Simulation summary

Calculations on the reaction Ru(dmbd)(CO)3* → Ru(CH3C(CH)C(CH2)CH3)(CO)3* + H* on Ru(10-15) precovered with 1.2 dmbd per nm² (1.69 nm² cell, dmbd: 2,3-dimethylbutadiene) with harmonic transition-state theory on r²SCAN+rVV10//rev-vdW-DF2 (remark: the same calculation in rev-vdW-DF2 missed its lab check on clean surfaces' barriers; may be too fast, as any rise to the separated fragments isn't counted) yield a log10 of the reaction probability per collision from the gas (300 °C, if the layer doesn't block it) of 0.0.
Calculations on CH3OH* → CH3* + OH* on Mo(110) precovered with 8.0 O atoms/nm² (1.12 nm² cell) with harmonic transition-state theory on r²SCAN+rVV10//rev-vdW-DF2 (remark: the same calculation in rev-vdW-DF2 missed its lab check on clean surfaces' barriers; any barrier to entering the layer is left out) yield a log10 of the reaction probability per collision from the gas (300 °C, if the layer doesn't block it) of -2.9.